| crystal | symmetry | theory | reflectance (λ = 450 nm) [%] | reflectance (λ = 550 nm) [%] | reflectance (λ = 633 nm) [%] | reflectance (λ = 650 nm) [%] |
|---|---|---|---|---|---|---|
| GaInPd$_{2}$Ba | P4/nmm, No. 129 | DFT (r2SCAN) | 45 | 66 | 68 | 70 |
| La3Pd4Ge2Si2 | Immm | DFT (r2SCAN) | 39 | 36 | 44 | 47 |
| Al$_{3}$Zr$_{4}$ | P6/mmm, No. 191 | DFT (r2SCAN) | 56 | 61 | 61 | 61 |
| IrSr$_{2}$N | I$\bar{4}$2d, No. 122 | r2SCAN+rVV10 | 37 | 43 | 44 | 44 |
| Pd$_{8}$Ca | I4/mmm, No. 139 | DFT (r2SCAN) | 55 | 63 | 64 | 65 |
| Ca$_{8}$P$_{5}$Se | I$\bar{4}$, No. 82 | DFT (r2SCAN) | 35 | 24 | 20 | 20 |
| PtCaGe$_{3}$ | I4mm, No. 107 | DFT (r2SCAN) | 52 | 47 | 53 | 55 |
| HfAg$_{3}$S$_{4}$ | P$\bar{4}$3m, No. 215 | r2SCAN+rVV10 | 17 | 14 | 9 | 9 |
| PtCo$_{4}$Ti | F$\bar{4}$3m, No. 216 | DFT (r2SCAN) | 53 | 57 | 61 | 62 |
| Hf$_{4}$PN$_{3}$ | P6$_{3}$/mmc, No. 194 | DFT (r2SCAN) | 63 | 76 | 70 | 70 |
| IrMg$_{3}$Ca | P2$_{1}$/m, No. 11 | DFT (r2SCAN) | 59 | 62 | 66 | 66 |
| SnAg$_{5}$Pd$_{6}$ | P2/m, No. 10 | DFT (r2SCAN) | 54 | 58 | 63 | 63 |